Computed values

When tetragonal Al2PN (P-4m2) is calculated with DFT (PBE) (remark: doubtful: it includes the strain energy of another functional's geometry), the energy of mixing from AlN and AlP in the F-43m structure is 281.9 meV/atom.